First-principles data

With rev-vdW-DF2, we obtain for TaNbC2 [Pmm2, No. 25] (remark: doubtful: it includes the strain energy of another functional's geometry) an energy relative to the P-6m2 order with 25% unlike pairs of 0.307 meV/atom.
With rev-vdW-DF2, we obtain for TaNbN2 [Pmm2] (remark: doubtful: it includes the strain energy of another functional's geometry) an energy relative to the P-6m2 order with 25% unlike pairs of -1.819 meV/atom.